Task: estimate the PBEsol on r²SCAN geometries result for one impact of a neutral 50 eV Ar atom on GaN(0001), with three Cl for every four top Ga atoms (incident along the normal, aimed at a point 0.1 Å from the highest atom, which is Cl, on a line that passes 0.13 Å from Cl 2.1 Å above the top and 0.40 Å from Ga at the top, slab at 0 K, at the moment of the greatest force on the projectile) (remark: not checked against measurements; one trajectory, not a mean).
Answer: potential energy with respect to the substrate at rest and the projectile at infinite separation 24.95 eV

Task: estimate the rev-vdW-DF2 result for Hf(CH3)Cp2 adsorbed on Si-terminated HfSi(210) (axes b < c < a).
Answer: nearest surface Si distance from adsorbate Hf 2.67 Å, shortest bond from adsorbate Hf to surface Hf 3.21 Å, nearest surface Hf distance from adsorbate C 2.46 Å, nearest surface Hf distance from adsorbate H 2.19 Å, longest intra-adsorbate Hf-C bond length 2.58 Å and r_max(C–C), adsorbate-internal bonds 1.44 Å

Task: estimate the HISS + one-dimensional multiphonon theory with HSE06 coupling result for a complex of a Ge atom occupying a Si lattice site and H at an interstitial site (Ge_Si–H_i) in beta-Si3N4 (P6_3/m, hexagonal) (M_tot = 0 μ_B at q = +1, M_tot = 1 μ_B at q = 0) (remark: it has rearranged away from the named sites; one charge is never the lowest (negative U); one vibration describes it poorly; such values missed their lab check badly, and real capture can be far faster).
Answer: σ_p (direct multiphonon, 300 K, q = 0) 3.2e-20 cm²

Q: What does r²SCAN+rVV10 on rev-vdW-DF2 geometries give for an ordered monolayer of the thiol C12H10S (R-SH → RS* + ½ H2, R = biphenyl-4-yl) on bare Rh(111) substrate (molecules packed at 4.6 per nm², 2 to a cell) (remark: not checked against measurements)?
A: The reaction energy per molecule relative to the uncoated surface and gas-phase molecules (negative = favorable) is -2.62 eV and the WF of the uncoated surface is 5.25 eV.

Task: estimate the PBEsol on HSE06 geometries result for Cl at an interstitial site (Cl_i) in diamond cubic Si (defect charge 0, electron spin 1/2, point symmetry ~C2) (remark: the cell is far too small for this state; sensitive to the k-mesh).
Answer: total spin population on the Cl atoms 0.01 electrons and total spin population on the Si atoms 0.99 electrons

Task: estimate the DFT-LDA result for perovskite BaTiO3 with 1 W substituting for Ti and 1 Ba vacancy per 8 formula units (most stable configuration found, fully relaxed, R3m symmetry, pseudocubic a ≤ b ≤ c) (remark: not checked against measurements).
Answer: length of lattice vector a 3.939 Å, lattice parameter b 3.939 Å, unit-cell edge length c 3.939 Å, V per formula unit 61.12 Å3 and avg. ∠M–X–M (X = anion linking MX₆ octahedra) 174.2 °

Task: estimate the optB86b-vdW result for a bilayer of WSiGeN4 (N-Si-N-W-N-Ge-N from the bottom) on WSi2N4 in AbBcBbA AcCbCcA stacking (site letters run upward, cations lowercase and anions uppercase, layers constrained to equal in-plane lattice constants) (remark: not checked against measurements).
Answer: relative stacking energy, referenced to AbBcBbA BaAcAaB 81.17 meV per unit cell, interlayer separation measured between the facing planes of atoms 3.463 Å and potential step ΔV (upper minus lower vacuum) -542.3 mV

Task: estimate the DFT (PBEsol) result for H grain boundary diffusion along the Σ9 (221)[1-10] symmetric tilt boundary in fcc Ir (remark: the same calculation in r2SCAN missed its lab check).
Answer: E_segr vs the solute in its ground-state site in bulk Ir (<0 = bound) -0.82 eV

Task: estimate the DFT (r2SCAN) result for Lu2Ni2Al (Immm, orthorhombic) (remark: not checked against measurements).
Answer: percentage Al s character of the projected density of states at the Fermi level 1 % and PDOS_Al-p(E_F)/ΣPDOS(E_F) 22 %

Task: estimate the PBEsol on r²SCAN+rVV10 geometries result for a slab model of the monoclinic ZrO2 (001) surface (P21/c, free-standing, 6 cation layers) (2×1 cell with bare faces: 2 Ga substituted for Zr, 1 V_O, 54 Å² cell, dopant layer = 2nd cation layer from the surface) (remark: the same calculation in r2SCAN+rVV10 missed its lab check; the doped film is only metastable; the doped film is only metastable with the dopants in the middle).
Answer: Ga segregation energy from the middle of the slab, negative values favourable -0.262 eV per Ga

Q: What does ωB97M-V/C-PCM//B3LYP-D4 give for the aqueous cleavage of the Si-N bond of Si(NHSiH3)2(NH2)-NH2 (a cluster model of silicon nitride) by H3PO4 (3 further explicit waters, etchant at 1 mol/L, associative path) (remark: this method missed its lab check; the change with temperature is unreliable; rough, as its top isn't a saddle; ωB97M-V's Si-N barriers are far below those from measured etch rates)?
A: The log10 k (Eyring, per bond, k in s⁻¹, 80 °C, 1 M etchant) is 8.8 and the log10 k (Eyring, per bond, k in s⁻¹, 160 °C, 1 M etchant) is 7.4.

Task: estimate the DFT (r2SCAN) result for an added Cu atom in TaB2 (P6/mmm) (having taken the site of one B, which it pushed off).
Answer: magnetic moment on the Cu atom 0 μB, defect relaxation volume 18.7 Å3 and closest Cu-B contact 1.94 Å

Q: What does HISS give for a Zr self-interstitial (Zr_i) in monoclinic ZrO2 (M_tot = 0 μ_B at q = +4, M_tot = 1 μ_B at q = +3) (remark: an unsure charge correction; the host also self-traps holes; such values missed their lab check)?
A: The classical (Franck-Condon) emission energy for radiative hole capture at charge +3 is 2.61 eV and the vertical valence-band-to-defect transition energy, initial charge +4 is 4.43 eV.

Q: What does hybrid DFT (HSE06) give for an O vacancy in the interface region of SiO2 on relaxed Si0.25Ge0.75(001) (site in the amorphous SiO2 film, 4.0 Å off interface 1, CN = 2 (Si)) (remark: one site in one model; not converged with the cell's size; this method missed its lab check)?
A: The U_eff = E(q+1) + E(q−1) − 2E(q) at q = +1 is -2.02 eV.

Task: estimate the HSE06 at r²SCAN's lattice result for C on O's site next to Y on Zr's site in HfZrO4 (Pc) (polar orthorhombic phase, Hf and Zr in alternate (001) planes, charge +2, at a 4-fold site of O, C1 symmetry, local vibrational mode: the 2nd highest of 2, an asymmetric O-C-O stretch) (remark: its lab check passed, but had no case like this).
Answer: harmonic vibrational frequency 1053 cm-1

Task: estimate the DD-r²SCAN result for O on As's site next to Si on Al's site in zinc-blende AlAs (F-43m) (in its lowest form at each charge) (remark: the pair may not be bound; not checked against measurements).
Answer: lowest eigenvalue of the elastic dipole tensor in charge state +2, with the Fermi level at the VBM (positive for lattice expansion) -11.3 eV, elastic dipole tensor, middle principal component, q = +2, E_F at VBM, positive if the defect expands the lattice -0.1 eV and elastic dipole tensor, max. principal value (q = +2, E_F at VBM, > 0 for expansion) 0.8 eV

Task: estimate the rev-vdW-DF2 result for the reaction Si3H8* → SiH3SiH2SiH2* + H* on Co/Si-terminated CoSi(100) precovered with 8.5 Cl per nm² (1.17 nm² cell) (remark: the surface itself rearranges; the layer rearranges into a higher form than its reference, and a lower one may exist).
Answer: r(Si···H) of the scissile bond in the transition structure 2.25 Å, ν‡ (magnitude of the imaginary frequency, fixed slab) 416 cm-1, transition-state net Bader charge of the adsorbate 0.02 e and ZPE correction to the forward barrier -0.05 eV

Q: What does HSE06 on r²SCAN geometries give for an O atom (bonded to 2 In and 1 Zn; to 3 In and 1 Zn without the defect; 2.69 Å from the defect) at an O vacancy holding two H (charge +2; as one H on metal and a hydroxyl; the missing O was bonded to 4 In; nearest metals In at 2.1 Å, In at 2.3 Å, In at 2.3 Å, In at 2.6 Å and Ga at 3.5 Å) in amorphous In-Ga-Zn oxide (In:Ga:Zn = 3:1:2) (remark: such values missed their lab check; a learned potential made the glass)?
A: The ¹⁷O quadrupole coupling C_Q (eQV_zz/h) is 1.57 MHz.

Q: What does RPBE//rev-vdW-DF2 give for the dissociation step *Co(CO)3(NO) → *Co(CO)2(NO) + *CO on the (110) facet of CoSi2 terminated by both Co and Si (remark: a bond is so stretched that an adsorbate may be little more than its pieces; a ligand is bound by another atom than usual; the barrier may be far too high, as the path may not begin at the reactant's lowest pose; it probably has a faster way to split; the saddle is mainly another motion than the bond's breaking)?
A: The activation energy from the adsorbed reactant is 0.67 eV.

Task: estimate the HSE06 ΔSCF on r²SCAN geometries result for a complex of a F atom occupying an O lattice site and a P atom occupying a Si lattice site (F_O–P_Si) in zircon-type ZrSiO4 (charge 0, atom: F with 2 Zr at 2.08 to 2.22 Å and 2 O at 2.41 to 2.47 Å, part of the defect) (remark: such values missed their lab check, which had only other elements).
Answer: F 1s core-level binding energy shift relative to substitutional F on the O site in charge state +1 -3.30 eV

Task: estimate the HSE06//r²SCAN+rVV10 result for an isolated Mg adatom on the bare InP(110) surface (remark: the same calculation in r2SCAN+rVV10 missed its lab check on barriers; the adatom is metastable, as it's lower once it enters or rearranges the surface).
Answer: E_d (hopping, easiest direction) 0.779 eV and second-lowest directional hopping barrier for surface diffusion 1.220 eV

Task: estimate the HSE06 ΔSCF on r²SCAN+rVV10 geometries result for a Mg atom (in C5H5Mg; bonded to 5 C, and to 3 O of the surface) of the adsorbed product of the step O-H* + MgCp2 → O-Mg(C5H5)* + CpH on (-111) face of monoclinic-phase HfO2 hydroxylated to 2.3 terminal and 2.3 bridging OH nm⁻² with 2.3 coadsorbed H2O nm⁻² (coverage = 0.76/nm2) (remark: its lab check passed, but had no case like this; its calibration, in a metal, may not carry over; the product may have lower forms).
Answer: Mg 2p3/2 binding energy (referenced to the vacuum level of the adsorbate-free surface, calibrated to one measured line) 55.04 eV

Task: estimate the DFT (r2SCAN) result for F at an interstitial site (F_i) in MgZnO2 (Pmc2_1, orthorhombic) (atomically ordered alloy).
Answer: Bader charge on F for defect charge state q = -1 -0.91 e

Task: estimate the DFT (PBEsol) result for the antipolar Pbca phase of HfO2 with Ba and Nb substituted on 6.25% and 12.5% of the cation sites, respectively (no applied stress, one SQS realization with cell contents Hf26Nb4Ba2O64) (remark: not checked against measurements).
Answer: theoretical band gap E_g (counting any defect levels) 2.31 eV